{"compound": "Au2Sn", "space_group": "Pnma", "method": "DFT (r2SCAN)", "L*": 91, "CIELAB a*": -1, "CIELAB b* (+ yellow, − blue)": 2, "chroma in the CIE L*a*b* colour space": 2}
{"compound": "CaCo2(PO4)2", "space_group": "C2/c", "method": "r2SCAN+U", "dNN(P–O) [Å]": 1.52, "dNN(Co–O) [Å]": 1.96, "dNN(Ca–O) [Å]": 2.29}
{"compound": "AgCuCr4Se8", "space_group": "F-43m", "method": "DFT (r2SCAN)", "plasma frequency [eV]": 2.10, "vF,rms [×10⁵ m/s]": 3.01, "ρλ [×10⁻¹⁶ Ω m²]": 37.1, "current spin polarisation P [%]": 12}
{"compound": "Pu2Ti2O7", "space_group": "C2/m", "method": "r2SCAN+U", "computed smallest direct band-gap energy Eg,dir [eV]": 1.81, "computed Eg (with SOC) [eV]": 1.51}
{"compound": "Sr4Ca2Bi5", "space_group": "Ibam", "method": "r2SCAN+rVV10", "average Bader charge of Sr [e]": 1.35, "average Bader charge of Ca [e]": 1.34, "average Bader charge of Bi [e]": -1.62}
{"compound": "K3Tl3CaI8", "space_group": "R-3m", "method": "r2SCAN+rVV10", "average Bader charge of K [e]": 0.83, "average Bader charge of Tl [e]": 0.60, "average Bader charge of Ca [e]": 1.53, "average Bader charge of I [e]": -0.73}
{"compound": "MgNiTi(PO4)3", "space_group": "R3c", "method": "r2SCAN+U", "Ni NQCC (absolute value) [MHz]": 2.51, "maximum nickel nuclear quadrupole resonance (NQR) frequency [MHz]": 1.25, "Vzz(Ti) [×10²¹ V/m²]": 0.27, "ηQ(Ti)": 0.00, "Ti NQCC (absolute value) [MHz]": 1.59, "maximum titanium nuclear quadrupole resonance (NQR) frequency [MHz]": 0.340}
{"compound": "Co2Ni5Ir", "space_group": "Immm", "method": "DFT (r2SCAN)", "resistivity–mean free path product along the worst axis [×10⁻¹⁶ Ω m²]": 11.5, "current spin polarisation P [%]": 43}